Simulation summary

H6 Mg2 Ru1(111) surface (No. 225), 11.4 Å film | HSE06 hybrid DFT | electron affinity: 1.65 eV
As2 Ga5 N2 P1(11-20) surface (No. 160), 7.3 Å film | DFT (PBEsol) | electron affinity: 4.24 eV
S4 Se2 Ti1 Zr2 (No. 8), sheet, 1 layer | rVV10 | electron affinity: 5.47 eV
ZrSnTe4 (Cmc21), sheet, 1 layer | rev-vdW-DF2 | electron affinity: 4.24 eV
I2 Pd1 Se6 (No. 2), sheet, 4 layers | r2SCAN+D3(BJ) | electron affinity: 4.80 eV
Rb2CdF4 (I4/mmm), (001) surface, 20.7 Å film | PBEsol+D3 | electron affinity: 1.71 eV
ordered SnS0.2Se0.8(110) surface (No. 139), 11.8 Å film | DFT (PBEsol) | electron affinity: 3.74 eV
HgZn2S2Se (P3m1), (11-20) surface, 7.9 Å film | r2SCAN meta-GGA | electron affinity: 4.21 eV
B5As3Sb2 (C2), (100) surface, 15.7 Å film | TM | electron affinity: 4.89 eV
In2 S2 Se1 Si1 (No. 2), sheet, 2 layers | DFT-LDA | electron affinity: 3.19 eV
ordered In0.5Al0.5Se(001) surface (No. 15), 7.4 Å film | r2SCAN meta-GGA | electron affinity: 3.51 eV
Cu1 K1 Te1(11-20) surface (No. 187), 19.7 Å film | r2SCAN meta-GGA | electron affinity: 2.40 eV
Ca1 Cl1 O1, neutral Cl monovacancy in a sheet, 24-atom cell | HSE06 hybrid DFT (remark: doubtful) | electron affinity: 4.49 eV
Mo4AlS8 (I-4m2), (001) surface, 9.7 Å film | r2SCAN+D3(BJ) | electron affinity: 5.13 eV
K2LiGaAs2 (Cmce), (110) surface, 4.8 Å film | r2SCAN meta-GGA | electron affinity: 1.83 eV
BaCuSeF (P4/nmm), (100) surface, 8.3 Å film | HISS+SOC | electron affinity: 1.51 eV
Al3PAs2 (Cmc21), (110) surface, 11.9 Å film | DFT (PBEsol) | electron affinity: 3.94 eV
Ge2 Sb2 Se5 (No. 164), sheet, 1 layer | r2SCAN+rVV10 | electron affinity: 4.59 eV
Mn2SnF6 (P-31m), (11-20) surface, 11.1 Å film | r2SCAN+rVV10 | electron affinity: 2.41 eV
MgCu2SiSe3Te (Cm), (010) surface, 4.1 Å film | r2SCAN meta-GGA | electron affinity: 3.65 eV
Hf2Zr3Se7Te3 (Cm), sheet, 2 layers | r2SCAN+D3(BJ) | electron affinity: 5.03 eV
Mg2 S1 Se2 Zn1(100) surface (No. 36), 6.2 Å film | r2SCAN meta-GGA | electron affinity: 2.89 eV
ordered Hg0.5Zn0.5S(010) surface (No. 26), 6.9 Å film | vdW-DF-C09 | electron affinity: 4.08 eV
In2TeS, Se substituting for S in a sheet, 1 in 9 | HSE12 (remark: doubtful) | electron affinity: 4.35 eV
As1 Co1 Mg1(010) surface (No. 62), 3.9 Å film | HISS (remark: doubtful) | electron affinity: 3.47 eV
La2 Mg1 O6 Si1(100) surface (No. 87), 8.0 Å film | HSE06 hybrid DFT | electron affinity: 1.74 eV
C2 Ge3(110) surface (No. 44), 11.4 Å film | r2SCAN meta-GGA | electron affinity: 4.49 eV
wurtzite-derived BeSiN2(010) surface, 8.6 Å film | HSE12s | electron affinity: 2.38 eV
As2 O2 Sr2 Zn3(100) surface (No. 139), 4.1 Å film | HSE06 hybrid DFT | electron affinity: 2.33 eV
O8 Sr1 V3(110) surface (No. 12), 14.0 Å film | HISS | electron affinity: 3.90 eV
Ca1 F6 Sn1(001) surface (No. 225), 8.4 Å film | DFT (PBEsol) | electron affinity: 4.15 eV
V2AgO6 (P-1), (100) surface, 3.5 Å film | HISS | electron affinity: 5.78 eV